Si–N bond cleavage by aqueous HF2⁻ in the silicon nitride cluster model SiF3-N(SiH3)2, no further explicit waters, etchant at 1 mol/L, associative path by DLPNO-CCSD(T)/CBS//B3LYP-D4 plus ωB97M-V/SMD solvation (remark: this method missed its lab check; with so few waters the separated reactants lie too high, so the etchant seems too reactive) -> Gibbs energy change ΔG for forming the prereaction complex from the separated reactants at 25 °C 28.0 kJ/mol, G_rel of the 1st intermediate (adduct, T = 25 °C, referenced to separated reactants) -35.7 kJ/mol, G(TS2) − G(separated reactants) for the Si–F bond-forming and H-transfer step at 25 °C 24.5 kJ/mol, Gibbs free energy change from the separated reactants to the second intermediate, an adduct, at 25 °C -77.4 kJ/mol, TS3 free energy vs. free reactants (Si-N bond rupture, 25 °C) -72.4 kJ/mol, relative Gibbs energy of the post-reaction complex (25 °C, separated reactants as zero) -87.6 kJ/mol
oxidative attack of peroxyacetic acid on the Si-C bond of Si(OH)2F-CH3 (a low-k organosilicate cluster model) in aqueous solution, 1 M etchant, +3 explicit H2O, multi-step oxidation by ωB97M-V/C-PCM//B3LYP-D4 (remark: this method missed its lab check) -> Gibbs energy change ΔG for forming the prereaction complex from the separated reactants at 25 °C 18.7 kJ/mol, free energy ΔG of the reaction intermediate referenced to infinitely separated reactants (adduct, 25 °C) 65.8 kJ/mol, relative Gibbs energy of the post-reaction complex (25 °C, separated reactants as zero) -312.9 kJ/mol
Si–H bond cleavage in SiH(OH)2-H by HF2⁻ in aqueous solution, 3 extra explicit H2O, [etchant] = 1 M, associative pathway by LC-ωPBE-D3(BJ)/SMD//B3LYP-D4 (remark: this method missed its lab check) -> Gibbs energy change ΔG for forming the prereaction complex from the separated reactants at 25 °C 11.8 kJ/mol, relative Gibbs energy of TS1 (Si-F formation, 25 °C, separated reactants taken as zero) 44.8 kJ/mol, free energy ΔG of the reaction intermediate referenced to infinitely separated reactants (adduct, 25 °C) 26.8 kJ/mol, ΔG‡ of TS2 (Si–H scission with H transfer, 25 °C) measured from the separated reactants 60.8 kJ/mol, relative Gibbs energy of the post-reaction complex (25 °C, separated reactants as zero) -80.3 kJ/mol
the aqueous cleavage of the Ge-Si bond of Ge(SiH3)(OH)F-SiH3 (a cluster model of SiGe) by OH⁻, 3 further explicit waters, etchant at 1 mol/L, associative path by PBE0-D3(BJ)/SMD//B3LYP-D4 (remark: this method missed its lab check) -> Gibbs energy change ΔG for forming the prereaction complex from the separated reactants at 25 °C -1.2 kJ/mol, ΔG‡(TS1) vs. separated reactants (Ge–O formation + H transfer, 25 °C) 15.8 kJ/mol, G_rel of the 1st intermediate (adduct, T = 25 °C, referenced to separated reactants) -9.1 kJ/mol, ΔG(isolated reactants → transition state 2) for cleavage of the Ge–Si bond at 25 °C 71.3 kJ/mol, ΔG(separated reactants → Int2) at 25 °C, with the bond cleaved and a new substituent on the central atom 66.4 kJ/mol, Gibbs free energy of TS3 (H transfer) relative to the separated reactants at 25 °C 70.4 kJ/mol
aqueous Si–N hydrolysis of the Si(OH)3-NHSi(NH2)3 cluster model of SiN_x with water as the attacking species, associative reaction in pure water with 3 more waters included explicitly by LC-ωPBE-D3(BJ)/SMD//B3LYP-D4 (remark: this method missed its lab check) -> Gibbs energy change ΔG for forming the prereaction complex from the separated reactants at 25 °C 1.2 kJ/mol, ΔG‡(TS1) vs. separated reactants (Si–O formation + H transfer, 25 °C) 64.2 kJ/mol, G_rel of the 1st intermediate (adduct, T = 25 °C, referenced to separated reactants) 38.8 kJ/mol, relative Gibbs energy of TS2 (hydrogen transfer, 25 °C, separated reactants as zero) 71.6 kJ/mol, Gibbs free energy change from the separated reactants to the second intermediate, an adduct, at 25 °C 21.4 kJ/mol, TS3 free energy vs. free reactants (Si-N bond rupture, 25 °C) 25.8 kJ/mol
the aqueous cleavage of the Si-Si bond of Si(SiH3)F2-SiH3 (a cluster model of silicon) by OH⁻, no further explicit waters, etchant at 1 mol/L, associative path by ωB97M-V/SMD//B3LYP-D4 (remark: this method missed its lab check; with so few waters the separated reactants lie too high, so the etchant seems too reactive) -> Gibbs energy change ΔG for forming the prereaction complex from the separated reactants at 25 °C 17.0 kJ/mol, G_rel of the 1st intermediate (adduct, T = 25 °C, referenced to separated reactants) -110.7 kJ/mol, ΔG‡ of TS2 (Si–Si scission, 25 °C) measured from the separated reactants -76.5 kJ/mol, ΔG(separated reactants → Int2) at 25 °C, with the bond cleaved and a new substituent on the central atom -88.6 kJ/mol, relative Gibbs energy of the post-reaction complex (25 °C, separated reactants as zero) -187.6 kJ/mol
Zn-O bond cleavage in Zn(OH)(H2O)2-OZn(OH)(H2O)2 (a cluster model for In, Ga, Zn or Sn oxides such as IGZO or ITO) by aqueous H3PO4, 3 additional explicit water molecules, 1 M etchant, pathway in which the metal first binds the incoming group by LC-ωPBE-D3(BJ)/SMD//B3LYP-D4 (remark: this method missed its lab check; includes the metal's uptake of water; the metal may hold too few waters; forms with a further bridge, which can be much lower, were left out) -> Gibbs energy change ΔG for forming the prereaction complex from the separated reactants at 25 °C -63.0 kJ/mol, relative Gibbs energy of TS1 (Zn-O formation, 25 °C, separated reactants taken as zero) -54.7 kJ/mol, ΔG(isolated reactants → transition state 2) for cleavage of the Zn–O bond at 25 °C -48.0 kJ/mol, relative Gibbs energy of the post-reaction complex (25 °C, separated reactants as zero) -63.7 kJ/mol
In-N bond oxidation in an aqueous medium with Br2 as the oxidizing agent (InN represented by an In(OH)2(H2O)-NH2 cluster), 1 M etchant, +3 explicit H2O, multi-step oxidation by ωB97M-V/C-PCM//B3LYP-D4 (remark: this method missed its lab check; includes the metal's uptake of water; the metal may hold too few waters) -> Gibbs energy change ΔG for forming the prereaction complex from the separated reactants at 25 °C 8.8 kJ/mol, ΔG_INT1 vs. separate reactants (bond unbroken, no new ligand other than H2O on the metal, 25 °C) -28.4 kJ/mol, Gibbs energy of the third transition state relative to the separated reactants (In-Br forms and In-O breaks, 25 °C) -28.8 kJ/mol, Gibbs energy of the third intermediate relative to the separated reactants (with the bond whole and a new group other than water on the metal after the oxidant has split, 25 °C) -70.8 kJ/mol, free energy of the In–N bond-breaking transition state TS4 relative to the isolated reactants at 25 °C -38.1 kJ/mol
Si-Si bond cleavage in Si(SiH3)F2-SiH3 (a cluster model of silicon) by HF2⁻ in aqueous solution, no further explicit waters, etchant at 1 mol/L, associative path by ωB97M-V/C-PCM//B3LYP-D4 (remark: this method missed its lab check; with so few waters the separated reactants lie too high, so the etchant seems too reactive) -> Gibbs energy change ΔG for forming the prereaction complex from the separated reactants at 25 °C 21.8 kJ/mol, free energy ΔG of the reaction intermediate referenced to infinitely separated reactants (adduct, 25 °C) -17.2 kJ/mol, free energy of the second transition state (Si–Si bond breaking with hydrogen transfer) with respect to the isolated reactants at 25 °C 44.1 kJ/mol, relative Gibbs energy of the post-reaction complex (25 °C, separated reactants as zero) -161.5 kJ/mol
the aqueous oxidation of the In-Sb bond of InCl2(H2O)-SbH2 (a cluster model of InSb) by Br2, 3 further explicit waters, etchant at 1 mol/L, multistep oxidation by LC-ωPBE-D3(BJ)/SMD//B3LYP-D4 (remark: this method missed its lab check; includes the metal's uptake of water; the metal may hold too few waters) -> Gibbs energy change ΔG for forming the prereaction complex from the separated reactants at 25 °C 16.3 kJ/mol, Gibbs energy of the intermediate relative to the separated reactants (with the bond whole and no new group other than water on the metal after the oxidant has split, 25 °C) -198.1 kJ/mol, relative Gibbs energy of the post-reaction complex (25 °C, separated reactants as zero) -236.3 kJ/mol
aqueous H2O2 with HCl oxidizing the Ge-Ge bond of the germanium model cluster GeH(OH)2-GeH3, stepwise oxidation mechanism, with 3 additional explicit waters, etchant as a preformed complex at 1 M by r2SCAN-D4/SMD//B3LYP-D4 (remark: this method missed its lab check) -> Gibbs energy change ΔG for forming the prereaction complex from the separated reactants at 25 °C 4.0 kJ/mol, free energy of activation from the separated reactants to the first transition state at 25 °C (Ge–O bond formation with 2 hydrogen transfers) 57.2 kJ/mol, free energy ΔG of the reaction intermediate referenced to infinitely separated reactants (adduct, 25 °C) 33.1 kJ/mol, Gibbs free energy change from the separate reactants to transition state 2 (Ge–O bond formation, Ge–Ge and O–O bond rupture, H transfer) at 25 °C 73.2 kJ/mol, relative Gibbs energy of the post-reaction complex (25 °C, separated reactants as zero) -373.2 kJ/mol
the aqueous cleavage of the Sc-O bond of Sc(OH)2(H2O)-OSi(OH)3 (a cluster model of a silicate of Sc) by HF2⁻, 3 further explicit waters, etchant at 1 mol/L, a path on which the metal first binds the new group by PBE0-D3(BJ)/SMD//B3LYP-D4 (remark: this method missed its lab check; includes the metal's uptake of water; the metal may hold too few waters; forms with a further bridge, which can be much lower, were left out) -> Gibbs energy change ΔG for forming the prereaction complex from the separated reactants at 25 °C -58.5 kJ/mol, relative Gibbs energy of TS1 (Sc-F formation, 25 °C, separated reactants taken as zero) -29.1 kJ/mol, ΔG for forming the first intermediate, with the bond unbroken and a new non-water ligand on the metal, from the separate reactants at 25 °C -83.7 kJ/mol, ΔG_TS2 relative to the free reactants (Sc-F bond forming, T = 25 °C) -56.9 kJ/mol, Gibbs free energy of the second intermediate (bond intact, new non-water ligand on the metal) relative to the separated reactants at 25 °C -101.9 kJ/mol, ΔG(separated reactants → TS3) at 25 °C with 2 H transfers in TS3 -84.8 kJ/mol
Al–O bond cleavage in AlCl2(H2O)-OAl(OH)2(H2O) (a cluster model of Al2O3) by F⁻ in aqueous solution, 3 additional explicit water molecules, 1 M etchant, pathway in which the metal first binds the incoming group by ωB97M-V/SMD//B3LYP-D4 (remark: this method missed its lab check; includes the metal's uptake of water; the metal may hold too few waters; forms with a further bridge, which can be much lower, were left out) -> Gibbs energy change ΔG for forming the prereaction complex from the separated reactants at 25 °C -27.1 kJ/mol, ΔG‡(TS1) vs. separated reactants (Al–F formation + H transfer, 25 °C) 3.1 kJ/mol, Gibbs free energy of the intermediate (bond intact, new non-water ligand on the metal) relative to the separated reactants at 25 °C -66.4 kJ/mol, ΔG(isolated reactants → transition state 2) for cleavage of the Al–O bond at 25 °C -17.6 kJ/mol, relative Gibbs energy of the post-reaction complex (25 °C, separated reactants as zero) -48.6 kJ/mol
wet-etch step in which aqueous OH⁻ and N(CH3)4⁺ together break the Si-N bond of the SiCN model Si(CH2SiH3)(OH)2-NHSiH3, 3 more waters included explicitly, 1 mol dm⁻³ etchant with its components already associated, proceeds associatively by LC-ωPBE-D3(BJ)/SMD//B3LYP-D4 (remark: this method missed its lab check) -> Gibbs energy change ΔG for forming the prereaction complex from the separated reactants at 25 °C -11.6 kJ/mol, relative Gibbs energy of TS1 (Si-O formation, 25 °C, separated reactants taken as zero) 50.6 kJ/mol, G_rel of the 1st intermediate (adduct, T = 25 °C, referenced to separated reactants) 23.7 kJ/mol, relative Gibbs energy of TS2 (hydrogen transfer, 25 °C, separated reactants as zero) 52.2 kJ/mol, Gibbs free energy change from the separated reactants to the second intermediate, an adduct, at 25 °C 46.4 kJ/mol, TS3 free energy vs. free reactants (Si-N bond rupture, 25 °C) 55.6 kJ/mol
breaking of the Ge-O bond by H3PO4(aq) in germanium silicate modeled as the cluster GeF3-OSi(OH)3, 3 extra explicit H2O, [etchant] = 1 M, associative pathway by ωB97M-V/C-PCM//B3LYP-D4 (remark: this method missed its lab check) -> Gibbs energy change ΔG for forming the prereaction complex from the separated reactants at 25 °C 14.6 kJ/mol, G_rel of the 1st intermediate (adduct, T = 25 °C, referenced to separated reactants) 14.1 kJ/mol, relative Gibbs energy of TS2 (hydrogen transfer, 25 °C, separated reactants as zero) 20.6 kJ/mol, Gibbs free energy change from the separated reactants to the second intermediate, an adduct, at 25 °C -40.9 kJ/mol, Gibbs energy of the third activated complex (Ge-O bond forming) minus the summed Gibbs energies of the individual reactants at 25 °C -20.4 kJ/mol, free energy of adduct intermediate IM3 with respect to the isolated reactants at 25 °C -60.2 kJ/mol
Si–N bond-breaking reaction with two HF in aqueous etching of SiCN, modeled by the Si(CH2SiH3)(OH)2-NHSiH3 cluster, 3 more waters included explicitly, 1 mol dm⁻³ etchant with its components already associated, proceeds associatively by PBE0-D3(BJ)/SMD//B3LYP-D4 (remark: this method missed its lab check) -> Gibbs energy change ΔG for forming the prereaction complex from the separated reactants at 25 °C 15.0 kJ/mol, relative Gibbs energy of TS1 (Si-F formation, 25 °C, separated reactants taken as zero) 44.7 kJ/mol, free energy ΔG of the reaction intermediate referenced to infinitely separated reactants (adduct, 25 °C) 4.8 kJ/mol, ΔG(isolated reactants → transition state 2) for cleavage of the Si–N bond at 25 °C 6.3 kJ/mol, relative Gibbs energy of the post-reaction complex (25 °C, separated reactants as zero) -46.4 kJ/mol
Si nitride Si-N scission by H3PO4 (Si(NH2)3-NH2 cluster, aqueous phase), 2 extra explicit H2O, [etchant] = 1 M, associative pathway by ωB97M-V/SMD//B3LYP-D4 (remark: this method missed its lab check) -> Gibbs energy change ΔG for forming the prereaction complex from the separated reactants at 25 °C -23.4 kJ/mol, ΔG‡(TS1) vs. separated reactants (Si–O formation + H transfer, 25 °C) -4.1 kJ/mol, free energy ΔG of the reaction intermediate referenced to infinitely separated reactants (adduct, 25 °C) -86.4 kJ/mol, ΔG(isolated reactants → transition state 2) for cleavage of the Si–N bond at 25 °C -41.8 kJ/mol, relative Gibbs energy of the post-reaction complex (25 °C, separated reactants as zero) -131.5 kJ/mol
Si-N bond breaking by acid hydrolysis (H3O⁺ in water, Si3N4 cluster model SiF3-N(SiH3)2), 6 extra explicit H2O, [etchant] = 1 M, associative pathway by ωB97M-V/SMD//B3LYP-D4 (remark: this method missed its lab check; probably too high, as the hydronium must stay beside the bond) -> Gibbs energy change ΔG for forming the prereaction complex from the separated reactants at 25 °C 31.6 kJ/mol, relative Gibbs energy of TS1 (Si-O formation, 25 °C, separated reactants taken as zero) 37.9 kJ/mol, G_rel of the 1st intermediate (adduct, T = 25 °C, referenced to separated reactants) 20.9 kJ/mol, Gibbs free energy change from the separated reactants to the second intermediate, an adduct, at 25 °C 23.8 kJ/mol, Gibbs free energy of TS3 (H transfer) relative to the separated reactants at 25 °C 35.2 kJ/mol, free energy of adduct intermediate IM3 with respect to the isolated reactants at 25 °C 12.1 kJ/mol
the aqueous cleavage of the Si-C bond of Si(OH)2F-CH2SiH3 (a cluster model of SiC or SiCO) by water (helped by NH3), 3 further explicit waters, etchant at 1 mol/L, associative path by ωB97M-V/SMD//B3LYP-D4 (remark: this method missed its lab check) -> Gibbs energy change ΔG for forming the prereaction complex from the separated reactants at 25 °C 15.5 kJ/mol, ΔG‡(TS1) vs. separated reactants (Si–O formation + H transfer, 25 °C) 49.2 kJ/mol, free energy ΔG of the reaction intermediate referenced to infinitely separated reactants (adduct, 25 °C) 30.4 kJ/mol, G(TS2) − ΣG(isolated reactants) for Si–C bond breaking with H transfer at 25 °C 127.7 kJ/mol, relative Gibbs energy of the post-reaction complex (25 °C, separated reactants as zero) -68.5 kJ/mol
silicon nitride wet-etch step in which water, aided by NH3, cleaves the Si-N bond of the model cluster Si(NH2)2(OH)-N(SiH3)2 in aqueous solution, 3 extra explicit H2O, [etchant] = 1 M, associative pathway by ωB97M-V/C-PCM//B3LYP-D4 (remark: this method missed its lab check) -> Gibbs energy change ΔG for forming the prereaction complex from the separated reactants at 25 °C 32.7 kJ/mol, free energy of activation from the separated reactants to the first transition state at 25 °C (Si–O bond formation with 2 hydrogen transfers) 69.8 kJ/mol, free energy ΔG of the reaction intermediate referenced to infinitely separated reactants (adduct, 25 °C) 19.4 kJ/mol, ΔG(isolated reactants → transition state 2) for cleavage of the Si–N bond at 25 °C 78.1 kJ/mol, relative Gibbs energy of the post-reaction complex (25 °C, separated reactants as zero) -1.2 kJ/mol
Si-O bond cleavage in Si(CH2CH2CF3)(OH)2-OSiH3 by OH⁻ in water (cluster model of a low-k film or silane monolayer), 3 extra explicit H2O, [etchant] = 1 M, associative pathway by PBE0-D3(BJ)/SMD//B3LYP-D4 (remark: this method missed its lab check) -> Gibbs energy change ΔG for forming the prereaction complex from the separated reactants at 25 °C -7.9 kJ/mol, relative Gibbs energy of TS1 (Si-O formation, 25 °C, separated reactants taken as zero) 51.2 kJ/mol, free energy ΔG of the reaction intermediate referenced to infinitely separated reactants (adduct, 25 °C) 29.0 kJ/mol, ΔG(isolated reactants → transition state 2) for cleavage of the Si–O bond at 25 °C 44.3 kJ/mol, relative Gibbs energy of the post-reaction complex (25 °C, separated reactants as zero) -14.5 kJ/mol
the aqueous cleavage of the In-N bond of InCl2(H2O)-NHIn(OH)2(H2O) (a cluster model of InN) by HF with H3O⁺, 3 further explicit waters, etchant at 1 mol/L, its parts already together, a path on which the metal first binds the new group by r2SCAN-D4/SMD//B3LYP-D4 (remark: this method missed its lab check; includes the metal's uptake of water; the metal may hold too few waters; forms with a further bridge, which can be much lower, were left out) -> Gibbs energy change ΔG for forming the prereaction complex from the separated reactants at 25 °C -99.5 kJ/mol, relative Gibbs energy of TS1 (In-F formation, 25 °C, separated reactants taken as zero) -85.5 kJ/mol, Gibbs free energy of the intermediate (bond intact, new non-water ligand on the metal) relative to the separated reactants at 25 °C -103.5 kJ/mol, relative Gibbs energy of TS2 (In-N cleavage and H transfer, 25 °C, separated reactants = 0) -42.5 kJ/mol
aqueous cleavage of the Ga-O bond of Ga(OH)2(H2O)-OSn(OH)3 (a cluster model of an oxide of In, Ga, Zn or Sn, such as IGZO or ITO) by oxalic acid, 3 additional explicit water molecules, 1 M etchant, pathway in which the metal first binds the incoming group by r2SCAN-D4/SMD//B3LYP-D4 (remark: this method missed its lab check; includes the metal's uptake of water; the metal may hold too few waters; forms with a further bridge, which can be much lower, were left out) -> Gibbs energy change ΔG for forming the prereaction complex from the separated reactants at 25 °C -97.5 kJ/mol, ΔG for forming the first intermediate, with the bond unbroken and a new non-water ligand on the metal, from the separate reactants at 25 °C -106.8 kJ/mol, TS3 free energy vs. free reactants (Ga-O bond rupture, 25 °C) -91.7 kJ/mol
the aqueous oxidation of the Si-H bond of Si-H at a corner of a ten-atom cage cut from silicon and capped with H, as on a (111) face (a cluster model of silicon) by ClO⁻, 3 further explicit waters, etchant at 1 mol/L, multistep oxidation by ωB97M-V/SMD//B3LYP-D4 (remark: this method missed its lab check) -> Gibbs energy change ΔG for forming the prereaction complex from the separated reactants at 25 °C 34.8 kJ/mol, relative Gibbs energy of TS1 (Si-O formation, 25 °C, separated reactants taken as zero) 53.4 kJ/mol, free energy ΔG of the reaction intermediate referenced to infinitely separated reactants (adduct, 25 °C) 41.2 kJ/mol, free energy of the second transition state with respect to the isolated reactants, H–O bond making, Si–H bond breaking and O–Cl bond breaking, 25 °C 94.0 kJ/mol, relative Gibbs energy of the post-reaction complex (25 °C, separated reactants as zero) -361.4 kJ/mol
the aqueous cleavage of the Si-Si bond of SiH(SiH3)2-SiH3 (a cluster model of silicon) by F⁻, 4 further explicit waters, etchant at 1 mol/L, associative path by PBE0-D3(BJ)/SMD//B3LYP-D4 (remark: this method missed its lab check) -> Gibbs energy change ΔG for forming the prereaction complex from the separated reactants at 25 °C 31.5 kJ/mol, relative Gibbs energy of TS1 (Si-F formation, 25 °C, separated reactants taken as zero) 64.9 kJ/mol, G_rel of the 1st intermediate (adduct, T = 25 °C, referenced to separated reactants) 58.2 kJ/mol, ΔG(separated reactants → Int2) at 25 °C, with the bond cleaved and a new substituent on the central atom 110.1 kJ/mol, Gibbs free energy of intermediate 3 (bond cleaved, new group on the central atom) relative to the separated reactants at 25 °C 118.9 kJ/mol, relative Gibbs energy of TS4 (hydrogen transfer, 25 °C, separated reactants taken as zero) 116.7 kJ/mol
splitting of the germanium–hydrogen bond of Ge(SiH3)3–H (a cluster mimicking SiGe) by the NH2O⁻ anion in water, 3 extra explicit H2O, [etchant] = 1 M, associative pathway by LC-ωPBE-D3(BJ)/SMD//B3LYP-D4 (remark: this method missed its lab check) -> Gibbs energy change ΔG for forming the prereaction complex from the separated reactants at 25 °C 30.2 kJ/mol, relative Gibbs energy of TS1 (Ge-O formation, 25 °C, separated reactants taken as zero) 93.3 kJ/mol, free energy ΔG of the reaction intermediate referenced to infinitely separated reactants (adduct, 25 °C) 88.7 kJ/mol, ΔG‡ of TS2 (Ge–H scission with H transfer, 25 °C) measured from the separated reactants 131.6 kJ/mol, relative Gibbs energy of the post-reaction complex (25 °C, separated reactants as zero) 51.3 kJ/mol
Hf-O cleavage reaction in the wet etch of Hf silicate by aqueous OH⁻ (model cluster Hf(OSiH3)2(OH)-OSiH3), 3 more waters included explicitly, 1 mol dm⁻³ etchant, proceeds by hydrolysis by LC-ωPBE-D3(BJ)/SMD//B3LYP-D4 (remark: this method missed its lab check; includes the metal's uptake of water; the metal may hold too few waters; forms with a further bridge, which can be much lower, were left out) -> Gibbs energy change ΔG for forming the prereaction complex from the separated reactants at 25 °C -78.3 kJ/mol, ΔG_TS relative to the free reactants for Hf–O bond scission at 25 °C -21.4 kJ/mol, relative Gibbs energy of the post-reaction complex (25 °C, separated reactants as zero) -52.2 kJ/mol
Si-Si bond oxidation by H2O2 in water (silicon cluster model SiF3-SiH2SiH3), 1 M etchant, +3 explicit H2O, multi-step oxidation by ωB97M-V/SMD//B3LYP-D4 (remark: this method missed its lab check) -> Gibbs energy change ΔG for forming the prereaction complex from the separated reactants at 25 °C 25.9 kJ/mol, relative Gibbs energy of TS1 (Si-O formation, 25 °C, separated reactants taken as zero) 30.4 kJ/mol, G_rel of the 1st intermediate (adduct, T = 25 °C, referenced to separated reactants) 26.0 kJ/mol, Gibbs free energy change from the separated reactants to the second intermediate, an adduct, at 25 °C 29.4 kJ/mol, Gibbs energy of the third transition state relative to the separated reactants (Si-O forming, Si-Si breaking, O-O breaking and H transfer, 25 °C) 58.5 kJ/mol, relative Gibbs energy of the post-reaction complex (25 °C, separated reactants as zero) -511.5 kJ/mol
aqueous oxidation of the Si-Sb bond of SiH2(OH)-SbH2 (a cluster model of antimony-doped silicon) by peracetic acid with HF, 3 additional explicit water molecules, 1 M preassociated etchant, single-step oxidation by ωB97M-V/SMD//B3LYP-D4 (remark: this method missed its lab check) -> Gibbs energy change ΔG for forming the prereaction complex from the separated reactants at 25 °C 19.6 kJ/mol, ΔG‡ (separated-reactant reference), Si-O and Sb-O formation with Si-Sb and O-O rupture and 5 H transfers, 25 °C 76.4 kJ/mol, relative Gibbs energy of the post-reaction complex (25 °C, separated reactants as zero) -438.7 kJ/mol
aqueous cleavage of the Si-H bond of Si(OH)-H on an edge of a ten-atom cage cut from silicon and capped with H, as on a (100) face (a cluster model of silicon) by water (helped by NH3), 3 extra explicit H2O, [etchant] = 1 M, associative pathway by ωB97M-V/C-PCM//B3LYP-D4 (remark: this method missed its lab check) -> Gibbs energy change ΔG for forming the prereaction complex from the separated reactants at 25 °C 23.0 kJ/mol, ΔG‡(TS1) vs. separated reactants (Si–O formation + H transfer, 25 °C) 53.1 kJ/mol, G_rel of the 1st intermediate (adduct, T = 25 °C, referenced to separated reactants) 40.3 kJ/mol, ΔG(separated reactants → Int2) at 25 °C, with the bond cleaved and a new substituent on the central atom 60.6 kJ/mol, Gibbs free energy of TS3 (H transfer) relative to the separated reactants at 25 °C 64.5 kJ/mol, relative Gibbs energy of the post-reaction complex (25 °C, separated reactants as zero) -51.0 kJ/mol
cleavage of the Si–O bond in the oxynitride cluster model Si(NH2)3–OSiH3 of silicon oxynitride by F⁻ and NH4⁺ in water, 3 more waters included explicitly, 1 mol dm⁻³ etchant with its components already associated, proceeds associatively by ωB97M-V/SMD//B3LYP-D4 (remark: this method missed its lab check) -> Gibbs energy change ΔG for forming the prereaction complex from the separated reactants at 25 °C 33.6 kJ/mol, ΔG‡(TS1) vs. separated reactants (Si–O formation + H transfer, 25 °C) 55.2 kJ/mol, G_rel of the 1st intermediate (adduct, T = 25 °C, referenced to separated reactants) -2.6 kJ/mol, relative Gibbs energy of TS2 (hydrogen transfer, 25 °C, separated reactants as zero) 12.3 kJ/mol, Gibbs free energy change from the separated reactants to the second intermediate, an adduct, at 25 °C -19.5 kJ/mol, Gibbs energy of the third activated complex (Si-F bond forming) minus the summed Gibbs energies of the individual reactants at 25 °C 22.0 kJ/mol
aqueous oxidation of the Si-H bond of an edge SiH-H group on an H-capped ten-atom silicon cage modelling the Si(100) face, by H2O2 with HF, 3 additional explicit water molecules, 1 M preassociated etchant, single-step oxidation by ωB97M-V/C-PCM//B3LYP-D4 (remark: this method missed its lab check) -> Gibbs energy change ΔG for forming the prereaction complex from the separated reactants at 25 °C 29.6 kJ/mol, transition-state free energy at 25 °C referenced to infinitely separated reactants (Si–O and H–O bonds formed, Si–H and O–O bonds broken, 4 H transferred) 146.9 kJ/mol, relative Gibbs energy of the post-reaction complex (25 °C, separated reactants as zero) -389.7 kJ/mol